[SOGGA11] ordered Sn₀.₁₂₅Si₀.₈₇₅ (P2₁/m, No. 11): density of states within about 0.4 eV of the Fermi level = 0.149 states/eV per atom
[GGA-PBEsol] CrTa₃W₄ (P4/mmm, No. 123): elastic constant C33 = 445.6 GPa, elastic constant C44 = 92.25 GPa, Poisson's ratio (Hill average) = 0.328, longitudinal speed of sound in a polycrystal = 4.849 km/s, transverse speed of sound in a polycrystal = 2.452 km/s, elastic Debye temperature = 326.2 K
[PBEsol+DMFT] MnNiSn(101̄0) surface (P6₃/mmc, No. 194), 11.2 Å thin film: largest lasting moment of a d shell in the paramagnet = 3.695 μB, largest instantaneous moment of a d shell = 3.813 μB
[r2SCAN+D3(BJ)-ATM+SOC] AsIn₄NP₂ (Pm, No. 6), neutral As on the N site, pure-element reservoirs, 32-atom supercell (remark: doubtful: it includes the strain energy of another functional's geometry): defect formation energy = -1.82 eV
[DFT-LDA] BiISe(010) surface (Pnma, No. 62), 6.3 Å thin film: ionization energy = 5.70 eV; vs expt.: BiISe (Pnma): ionisation energy 6.3 eV (approximate, BiOI contamination on sample surface)
[PBEsol+DMFT] Fe₂Ni₃Pt (P1, No. 1): largest lasting moment of a d shell in the paramagnet = 2.451 μB, largest instantaneous moment of a d shell = 2.719 μB
[HSE] ordered Mg₀.₂₅Zn₀.₇₅S(010) surface (Cm, No. 8), 3.8 Å thin film: mean distance to the nearest neighbour = 2.272 Å, distance between the film's outermost nuclei = 2.499 Å, shortest distance between two atoms = 2.255 Å
[GGA-PBEsol] TlInTiF6 (Cm), (010) surface, 9.1 Å film: surface energy = 0.10 J/m2
[HISS+SOC] ordered W₀.₇₅Mo₀.₂₅Se₁.₇₅Te₀.₂₅ (Pm, No. 6), neutral Te on the Se site (site 4 of 7), periodic cell with 24 atoms: calculated widest gap near the Fermi level = 1.269 eV, calculated gap between filled and empty levels = 1.269 eV
[HSE] ordered In₀.₂Al₀.₈As₀.₆Sb₀.₄ (C2, No. 5): volume = 26.2 Å³/atom
[r2SCAN+rVV10] MgPbS₂(100) surface (C2/m, No. 12), 22.5 Å thin film: electron affinity = 2.98 eV
[r2SCAN+D4] Cl₂N₂S₃ (P2₁, No. 4), 2D sheet, layer number N = 1 (remark: doubtful): ionization energy = 6.33 eV
[rVV10] S₅Se₃VW₃ (P3m1, No. 156), neutral H interstitial, periodic cell with 36 atoms: density of states within about 0.4 eV of the Fermi level = 0.172 states/eV per atom, spin polarisation near the Fermi level = -2.79 %, net spin moment of the cell = 1.143 μB, largest spin moment on one atom = 0.291 μB
[AM05] BiPd₁₂Y₃ (P4/mmm, No. 123), neutral interstitial Y, periodic cell with 32 atoms: density of states within about 0.4 eV of the Fermi level = 0.317 states/eV per atom
[EAM (force field)] Fe4CoAl (P4/mmm), (110) surface, 7.9 Å film: surface energy = 1.57 J/m2
[PET-OMAD-S+D3(BJ) (machine-learned potential)] Y2CBr2 (R-3m), sheet, 3 layers: cleavage energy = 0.47 J/m2